gas-phase reaction GaMe(NMe2)2 → Ga(NMe2)2 + Me / r2SCAN-D4//PBE0-D3(BJ) (remark: not checked against measurements) / bond dissociation enthalpy at 298 K 291.7 kJ/mol
wurtzite GaN alloyed with In at 33.3% of the cation sites, (0001) film at +1% biaxial strain, one quasi-random Ga32In16N48 cell, lowest unconstrained path found for polarization reversal in 48 formula units / r²SCAN (remark: not checked against measurements) / switching barrier 97.7 meV per formula unit
sinoite (disilicon dinitride oxide), N-site Se, with the pure elements as reservoirs / HSE06 (remark: not checked against measurements) / formation energy with Fermi level in mid gap 4.91 eV / most stable charge with Fermi level in mid gap 1 e / formation energy with Fermi level at valence band top (charge +1) 1.62 eV / formation energy with Fermi level at valence band top (charge -1) 10.09 eV / formation energy with Fermi level at valence band top (charge -3) 21.61 eV
clean (0001) surface of ruthenium, reaction Ru(chd)(CO)3 → C9H7O3Ru* + H* (by C-H scission; Ru(chd)(CO)3 = tricarbonyl(1,3-cyclohexadiene)ruthenium) at a full inhibitor layer of 3-hexyne (bound by hexyne → C6H9* + ½ H2; 3.2 per nm²), 1.57 nm² cell / optB88-vdW//r2SCAN+rVV10 (remark: not checked against measurements; an unconfirmed saddle; the inhibitors move aside, over an unknown barrier) / transition-state energy (relative to the separated reactants) 1.52 eV / activation barrier (from the adsorbed state) 2.12 eV / shift of the transition-state energy by the inhibitor (inhibited less uninhibited surface, each at its best site) 3.66 eV